Simulation summary

cobalt monogermanide (CoGe) (P6/mmm) by GGA-PBEsol → density 8.18 g/cm³, energy above competing phases 12 meV/atom, states at Fermi level 0.37 per eV per atom; vs experiment: CoGe (Ni3Sn4 type, C2/m): density = 8.24 g/cm³ (pycnometric)
Zr2MnNiPt2Sb3 (Imm2) by r²SCAN → density 9.46 g/cm³, energy above competing phases 37 meV/atom, cohesive energy 5.04 eV/atom, states at Fermi level 0.32 per eV per atom
Hf6Te3S (P4mm) by GGA-PBEsol → density 11.03 g/cm³, energy above competing phases 47 meV/atom, states at Fermi level 0.44 per eV per atom
Sm3MgAlS7 (samarium magnesium aluminum sulfide) (P6_3) by HSE → density 4.66 g/cm³, energy above competing phases 4 meV/atom
vanadium(II) sulfide (VS) (P6_3/mmc) by r²SCAN → density 4.38 g/cm³, energy above competing phases -88 meV/atom; vs experiment: density = 4.89 g/cm³ (hexagonal, theoretical density)
ordered MgHf0.5Zr1.5N3 (P-1) by r²SCAN → density 7.05 g/cm³, energy above competing phases 18 meV/atom, cohesive energy 6.38 eV/atom, states at Fermi level 0.15 per eV per atom
VMnCo4GaSi (I4_1md) by r²SCAN → density 8.06 g/cm³, energy above competing phases -6 meV/atom, cohesive energy 4.68 eV/atom, states at Fermi level 0.27 per eV per atom
W2MoS6 (tungsten molybdenum sulfide) (P6_3/mcm) by r2SCAN+rVV10 → density 6.61 g/cm³, energy above competing phases 3 meV/atom, cohesive energy 5.52 eV/atom
Tl2AgInSb2Te2Se4 (P-3m1) by r²SCAN → density 7.08 g/cm³, energy above competing phases 32 meV/atom, cohesive energy 2.80 eV/atom
TaIr6InB (F-43m) by r²SCAN → density 18.84 g/cm³, energy above competing phases 53 meV/atom, cohesive energy 7.00 eV/atom, states at Fermi level 0.33 per eV per atom
YFe3IrAs12 (yttrium iron iridium arsenide) (R-3) by r²SCAN → density 7.73 g/cm³, cohesive energy 3.89 eV/atom
LiMnAlF6 (lithium manganese aluminum fluoride) (P321) by r2SCAN+U → density 3.46 g/cm³, energy above competing phases -17 meV/atom; vs experiment: LiMnAlF6 (trigonal): density = 3.45 g/cm³ (X-ray density)
La3GeSe2 (Immm) by r2SCAN+rVV10 → density 6.15 g/cm³, energy above competing phases -6 meV/atom, cohesive energy 5.61 eV/atom, states at Fermi level 0.33 per eV per atom
Mg2GeSe3 (Imm2) by r2SCAN+rVV10 → density 4.70 g/cm³, energy above competing phases 62 meV/atom, cohesive energy 3.64 eV/atom
Li2HfTiRhIrGeSi (R3m) by r²SCAN → density 9.36 g/cm³, energy above competing phases 44 meV/atom, cohesive energy 5.22 eV/atom
intermetallic RuPtIn2 (Fm-3m) by r2SCAN+rVV10 → density 12.99 g/cm³, energy above competing phases 179 meV/atom, cohesive energy 4.79 eV/atom, states at Fermi level 0.33 per eV per atom
ScZrTc4 (P63mc) by r²SCAN → density 8.65 g/cm³, energy above competing phases -3 meV/atom, cohesive energy 6.14 eV/atom, states at Fermi level 0.97 per eV per atom
RhSiSe (P2_13) by r2SCAN+rVV10 → density 6.83 g/cm³, energy above competing phases 267 meV/atom, cohesive energy 4.86 eV/atom, states at Fermi level 0.82 per eV per atom
Mg5Zn(NO3)(OH)7F4 (P2_1) by r²SCAN → density 2.71 g/cm³, energy above competing phases 40 meV/atom, cohesive energy 4.26 eV/atom
rhodium orthophosphate (RhPO4) (Cmcm) by r²SCAN → density 5.15 g/cm³, energy above competing phases 11 meV/atom, cohesive energy 5.07 eV/atom
K2Cd2Te3 (potassium cadmium telluride) (P4_12_12) by r2SCAN+rVV10 → density 4.62 g/cm³, energy above competing phases 29 meV/atom, cohesive energy 2.57 eV/atom
silver aluminum disulfide (AgAlS2) (R3m) by r2SCAN+rVV10 → density 4.53 g/cm³, energy above competing phases 69 meV/atom, cohesive energy 4.10 eV/atom; vs experiment: AgAlS2 (chalcopyrite, I-42d): density = 3.94 g/cm³
K2Mn2VO4(AsO4) (R3) by r2SCAN+U → density 3.29 g/cm³, energy above competing phases -18 meV/atom
Sc2BC2 (I4/mmm) by r²SCAN → density 3.50 g/cm³, energy above competing phases -22 meV/atom, cohesive energy 6.59 eV/atom, states at Fermi level 0.35 per eV per atom
Al4Ti3SnTa2Nb2O24 (Pm) by r²SCAN → density 5.73 g/cm³, energy above competing phases 34 meV/atom, cohesive energy 6.61 eV/atom
YBi2O4Cl (P4/mmm) by r2SCAN+rVV10 → density 7.66 g/cm³, energy above competing phases -85 meV/atom, cohesive energy 5.07 eV/atom
LiPo4Te3 (Pm-3m) by r2SCAN+rVV10 → density 7.65 g/cm³, energy above competing phases 33 meV/atom, cohesive energy 2.55 eV/atom, states at Fermi level 0.42 per eV per atom
zirconium(III) nitride (ZrN) (P6_3/mmc) by r²SCAN → density 7.12 g/cm³, energy above competing phases 141 meV/atom, cohesive energy 7.05 eV/atom, states at Fermi level 0.20 per eV per atom; vs experiment: ZrN (Fm-3m): density = 7.37 g/cm³; ZrN (NaCl type, Fm-3m): cohesive energy = 7.25 eV per atom
Rh2P (Fm-3m) by r²SCAN → density 9.42 g/cm³, energy above competing phases -213 meV/atom, cohesive energy 5.59 eV/atom, states at Fermi level 0.30 per eV per atom; vs experiment: density = 9.13 g/cm³ (cubic)
GaZr2NbO8 (gallium zirconium niobium oxide) (I-42m) by r²SCAN → density 6.13 g/cm³, energy above competing phases 56 meV/atom, cohesive energy 6.71 eV/atom
intermetallic Ir4Cu (R-3m) by r²SCAN → density 20.08 g/cm³, energy above competing phases 32 meV/atom, cohesive energy 6.42 eV/atom, states at Fermi level 0.84 per eV per atom
CaHg2O2 (calcium mercury oxide) (R-3m) by r²SCAN → density 8.02 g/cm³, cohesive energy 3.24 eV/atom